| Crystal | Symmetry | Theory | Result |
|---|---|---|---|
| monoclinic Zr₂Ta₃Si₄ | P2₁/c | DFT-r2SCAN | colour CIELAB (L*) 76; colour CIELAB (a*) 1; colour CIELAB (b*) 4; colour CIELAB (C*) 4 |
| triclinic Ag₃CoCl₂F₆ | P-1 | r2SCAN+U | distance to the next valence band of its spin 0.05 eV |